DFT results

Formula & Symmetry & System & Method & Remark & Result \\
\hline
HfTiZnIn & P4mm & - & PET-OMAD-S (machine-learned potential) & - & lowest optical phonon at the zone centre (negative if imaginary) 95.69 cm⁻¹ \\
ordered In$_{0.125}$Ga$_{0.875}$As & R3m & - & PBEsol & - & lowest optical phonon at the zone centre (negative if imaginary) 28.51 cm⁻¹; mean lattice thermal conductivity at 300 K 18.41 W/(m K); lattice thermal conductivity across the c axis at 300 K 20.67 W/(m K); lattice thermal conductivity along the c axis at 300 K 13.90 W/(m K); mean lattice thermal conductivity at 300 K with a single isotope of each element 18.64 W/(m K) \\
AgCuSn & I4mm & - & PBEsol & - & formation energy 0.07 eV/atom \\
Lu$_3$SeP$_2$ & Immm & - & WC & without LO-TO splitting & highest zone-center phonon frequency 324 cm-1 \\
2H-CuAlO2 & P63/mmc & - & r2SCAN & - & formation energy -2.34 eV/atom \\
Zn$_3$AsCl$_2$I & Pm & - & PBEsol & - & transverse speed of sound in a polycrystal 1.815 km/s; elastic Debye temperature 201.6 K \\
Zn2AlGa3O8 & R-3m & - & HSE12s & doubtful: it includes the strain energy of another functional's geometry & energy of mixing from ZnGa2O4 and ZnAl2O4 in the Fd-3m structure 5.988 meV/atom \\
BaLu$_2$O$_4$ & Cmcm & - & HSEsol & - & theoretical band gap 4.28 eV \\
Ca$_2$CuSi & Fm$\bar{3}$m & with the lattice vectors of Ca$_2$AgSi & HSE06 & - & density of states within about 0.2 eV of the Fermi level 0.363 states/eV per atom; mean Fermi velocity 6.048 10⁵ m/s \\
SnCdHg$_3$S$_5$ & R3m & - & DD-PBE0 & - & theoretical band gap 0.84 eV \\
InMn$_2$Y & R3m, No. 160 & - & MACE-MPA-0 (machine-learned potential) & - & volume 20.1 Å³/atom \\
LaMo$_2$Si$_2$C & P4/mmm & - & r2SCAN & - & density of states within about 0.2 eV of the Fermi level 0.446 states/eV per atom \\
VGeO$_4$ & I$\bar{4}$ & uniaxial strain ε = -1% along [001] & PBEsol & - & volume 18.3 Å³/atom \\
HfMoTi$_2$N$_4$ & Pmmm & - & r2SCAN & - & volume 10.3 Å³/atom \\
BaGaAlSe$_4$ & P4/nbm & -1.5% (001) biaxial strain & HSE06 & - & theoretical band gap 2.77 eV \\
Ti$_3$Cu$_2$ & I4/mmm & 4 GPa & PBEsol & without LO-TO splitting & highest zone-center phonon frequency 313 cm-1 \\
ordered SrSe$_{0.8}$Te$_{0.2}$ & Immm & with the lattice vectors of Ba$_5$Se$_4$Te & PET-OMat-S+D3(BJ) (machine-learned potential) & without LO-TO splitting & highest zone-center phonon frequency 145 cm-1 \\
V$_7$Pt & Im$\bar{3}$m & - & PBEsol+DMFT & - & largest lasting moment of a d shell in the paramagnet 0.217 μB; largest instantaneous moment of a d shell 1.912 μB; mass enhancement of the quasiparticles 1.300 \\
TiIrCoAl & F-43m & - & SevenNet-l3i5 (machine-learned potential) & - & volume 13.7 Å³/atom \\
CuAlI$_4$ & I$\bar{4}$ & - & PET-OMAD-S+D3(BJ) (machine-learned potential) & - & shear modulus (Hill average) 10.77 GPa; Young's modulus (Hill average) 26.98 GPa; elastic constant C11 24.84 GPa; elastic constant C12 10.36 GPa; elastic constant C13 16.58 GPa; elastic constant C33 32.06 GPa \\
OsGaCl6 & R-3m & - & PBEsol & not the ground state & formation energy -0.71 eV/atom \\
SrSnO3 & R-3c & - & PBEsol & without LO-TO splitting & highest zone-center phonon frequency 733 cm-1 \\
α-KrF2 & I4/mmm & at 8 GPa & SevenNet-0+D3(BJ) (machine-learned potential) & - & lowest optical phonon at the zone centre (negative if imaginary) 88.16 cm⁻¹ \\
Y$_3$PdIn$_2$Al$_3$ & P$\bar{6}$2m & - & SCAN & - & volume 21.6 Å³/atom \\